DFT results

[GGA-PBEsol] CoGe2 (cobalt digermanide) (space group Cmce), +3% biaxial strain in the (100) plane, other dimensions held: calculated electronic band gap = 0.00 eV [experiment: unstrained CoGe2 (phase not stated): band gap = 0 eV (metallic, no gap)]
[PBEsol+DMFT] Zn5V (space group P2/m), on the lattice of ZrZn5: largest screened d-shell local moment in the paramagnetic phase = 2.617 Bohr magnetons, largest instantaneous d-shell magnetic moment = 3.146 Bohr magnetons